formula & symmetry & case & method & remark & net spin moment of the cell [μB] & largest spin moment on one atom [μB] \\
\hline
hexagonal Mo3 Ni2 O8 & P6$_{3}$mc, hexagonal & Sb$_{Mo}$ center, 1 in 6 & mTASK & - & 9 & 1.761 \\
monoclinic Ag2 In2 S3 Te1 & C2, monoclinic & P$_{S}$ center (site 2 of 2), 1 in 12 & r2SCAN & - & 1 & 0.284 \\
monoclinic Br1 Cl2 Nb1 O1 & C2, monoclinic & neutral Vac$_{O}$ center, 30-atom cell & GAM & - & 2 & 0.717 \\
triclinic Ga5 In3 S4 Se4 & P1, triclinic & As$_{S}$ center (site 2 of 4), 1 in 8 & PBE0 & doubtful & 0.500 & 0.144 \\